Simulation summary

zinc oxide ZnO, zinc-site cadmium, charge state q = 0 / PBEsol / d(Cd–O) for the 3 closest O atoms: 2.16 Å / Cd–O stretching force constant for the 3 nearest O neighbors: 6.9 eV/Å² / 4th shortest Cd–O interatomic distance: 2.17 Å / bond-stretching force constant k between Cd and its 4th closest O atom: 6.2 eV/Å²